DFT results

We ran GFN1-xTB (tight binding) on In2AlP3 (P3m1) (+2% biaxial strain in the (11-20) plane) and found that its volume is 25.2 Å3/atom. When ordered SrZr0.5Hf0.5O3 (Pmm2) is calculated with DFT (PBE) (remark: doubtful: it includes the strain energy of another functional's geometry), the formation energy is -3.33 eV per atom.